Simulation summary

[r2SCAN+SOC] ScHf2Zr4Ti in P4/mmm, neutral Ti interstitial, 32-atom cell: electronic DOS in a window of about ±0.4 eV centered on the Fermi energy = 1.383 states/eV per atom
[HSEsol] SnRu2Zr in Fm-3m, In-on-Sn substitution, 1 out of 8: electronic DOS in a window of about ±0.4 eV centered on the Fermi energy = 0.123 states/eV per atom
[PBEsol] Sc2ZrS3 in P63/mmc, neutral Zr vacancy, 36-atom cell: electronic DOS in a window of about ±0.4 eV centered on the Fermi energy = 0.484 states/eV per atom
[optB88-vdW] Ga2NAs in R3m, S-on-N substitution, 1 out of 7: electronic DOS in a window of about ±0.4 eV centered on the Fermi energy = 0.120 states/eV per atom
[r2SCAN+rVV10] Ag2LaMg in P63/mmc, Au-on-Ag substitution, 1 out of 16: electronic DOS in a window of about ±0.4 eV centered on the Fermi energy = 0.690 states/eV per atom
[LDA] GaV8C4 in P-1, neutral vacant C site (site 2 of 2), 26-atom host supercell: electronic DOS in a window of about ±0.4 eV centered on the Fermi energy = 0.825 states/eV per atom
[PBEsol] GeSi3C3Sn in P1, P-on-C substitution (site 6 of 6), 1 out of 12: electronic DOS in a window of about ±0.4 eV centered on the Fermi energy = 0.189 states/eV per atom
[PBEsol] rutile-type ruthenium dioxide: electronic DOS in a window of about ±0.4 eV centered on the Fermi energy = 0.680 states/eV per atom, G_Hill = 97.88 GPa, Young's modulus E in the Hill approximation = 263.5 GPa, second-order elastic constant C11 = 314.6 GPa, second-order elastic constant C12 = 269.7 GPa, second-order elastic constant C13 = 216.7 GPa
[optB86b-vdW] AgZr2S4 in I41/amd, Ta-on-Zr substitution, 1 out of 8: electronic DOS in a window of about ±0.4 eV centered on the Fermi energy = 0.370 states/eV per atom
[PBEsol] LaBaTe2 in P4/mmm: electronic DOS in a window of about ±0.4 eV centered on the Fermi energy = 0.512 states/eV per atom
[PBEsol] Co3Fe4Mn in R-3m, neutral vacant Mn site, 32-atom host supercell: electronic DOS in a window of about ±0.4 eV centered on the Fermi energy = 0.844 states/eV per atom, spin polarisation of the electronic states near the Fermi level = 8.37 %, largest local magnetic moment (spin contribution) = 2.715 μB
[HSE12] Ni9PtMn2 in Cmmm, neutral vacant Ni site (site 4 of 4), 24-atom host supercell: electronic DOS in a window of about ±0.4 eV centered on the Fermi energy = 0.245 states/eV per atom, spin polarisation of the electronic states near the Fermi level = -27.07 %, total magnetic moment per cell = 31.61 μB, largest local magnetic moment (spin contribution) = 4.030 μB